Mo_Al near the interface of monolayer MoS$_{2}$ capped with amorphous Al$_{2}$O$_{3}$, site in the amorphous Al$_{2}$O$_{3}$ film, 2.3 Å off interface 1, CN = 4 (O) by HSE06+D3(BJ) (remark: one site in one model; one charge is only metastable; includes a wider rearrangement of the stack; not converged with the cell's size; a broken-symmetry spin state; its depth differs with its charge; this method missed its lab check; includes rebonding) → vertical level for charge -1 → 0 above the VBM of monolayer MoS$_{2}$ 1.92 eV, E$_{rel}$ (q: -1 → 0, after the vertical transition) 1.04 eV, mass-weighted displacement ΔQ between charge states 0 and -1 12.9 amu^½ Å
O vacancy near the a-HfO$_{2}$/monolayer-MoS$_{2}$ interface, site in the amorphous HfO$_{2}$ film, 6.1 Å off interface 2, CN = 3 (Hf) by HSE06+D3(BJ) (remark: one site in one model; one charge is only metastable; this method missed its lab check; includes rebonding) → vertical level for charge 0 → +1 above the VBM of monolayer MoS$_{2}$ 1.77 eV, E$_{rel}$ (q: 0 → +1, after the vertical transition) 1.30 eV, mass-weighted displacement ΔQ between charge states +1 and 0 9.4 amu^½ Å